When the reaction CH₂FCH=CH₂(g) → CH₂FCCH₂(g) + H(g) (parent molecule: 3-fluoropropene) is calculated with ωB97M-V//ωB97X-D3(BJ) (remark: not checked against measurements), the bond dissociation energy at 0 K is 4.64 eV. We ran r²SCAN-D4//ωB97X-D3(BJ) on the gas-phase bond fission of MoCl₃(NH₂) yielding MoCl₂(NH₂) + Cl (remark: not checked against measurements) and found that its bond dissociation energy at 0 K is 3.58 eV. When the gas-phase dissociation GaH2(NEtMe) → GaH2 + NEtMe is calculated with PBE0-D3(BJ)//ωB97X-D3(BJ) (remark: not checked against measurements), the bond dissociation energy at 0 K is 3.25 eV. We ran B2GP-PLYP-D3(BJ)//ωB97X-D3(BJ) on bond scission in a free Al(SiCl₃)Cl₂ molecule to form AlCl₂ and SiCl₃ (remark: not checked against measurements) and found that its bond dissociation energy at 0 K is 2.98 eV.